First-principles data

MACE-MPA-0 (machine-learned potential) gives a (11-20) slab of LiInAsCl in R3m (8.4 Å film) a surface energy of 0.39 J/m2.